DFT results

PBEsol run on NiRu [No. 123] finished: enthalpy of formation = 0.16 eV per atom
r2SCAN run on S₂Te₂TiW [No. 187] (remark: doubtful: it includes the strain energy of another functional's geometry) finished: enthalpy of formation = -0.67 eV per atom